Computed values

Formula & Space group & System & Method & Remark & net magnetization [Bohr magnetons per atom] \\
\hline
CrCo$_{3}$Sb$_{4}$ & No. 164 & two-up, one-down spin sequence & DFT (PBEsol) & - & 0.14 \\
Y3FeGa5 & P-62m & - & HISS & - & 0.36 \\
CaCrF$_{5}$ & No. 71 & - & hybrid DFT (HSE06) & - & 0.00 \\
beta-manganese dioxide & No. 136 & biaxial ε$_{∥}$ = -0.75%, (001) plane & DFT (r2SCAN) & - & 0.00 \\
Mn$_{2}$Fe$_{2}$CoNi$_{3}$ & No. 69 & - & hybrid DFT (HSE06) & doubtful: the cells may differ in a second way, such as a distortion that only some of them made, so their differences needn't come from the stated change & 0.25 \\
TiVAs & No. 189 & - & PBEsol+SOC & - & 0.36 \\
NiLi2Mn2O6 & R3 & - & TM & - & 0.18 \\
FePt$_{5}$ & No. 65 & ferromagnetic & DFT (r2SCAN) & - & 0.86 \\
chromium diarsenide & No. 205 & - & rSCAN & - & 0.97 \\
CaRuO4 & I41/amd & - & vdW-DF-cx & - & 0.00 \\
ordered Ta$_{0.5}$Nb$_{0.5}$MnCr & No. 44 & same cell size and shape as TaNbV$_{2}$Cr$_{2}$ & v2-sregTM & - & 0.43 \\
NdAlH6 & R-3m & - & DFT (PBEsol) & not the ground state & 0.38 \\
NaFeH$_{3}$ & No. 194 & +−+− spin arrangement & DFT (LDA) & - & 0.00 \\
BaFeSeO6 & C2 & spins parallel & DFT (PBEsol) & - & 0.22 \\
InMnVH$_{6}$ & No. 149 & - & PBEsol+SOC & - & 0.11 \\
Pt$_{10}$NiPd & No. 10 & - & DFT (r2SCAN) & - & 0.18 \\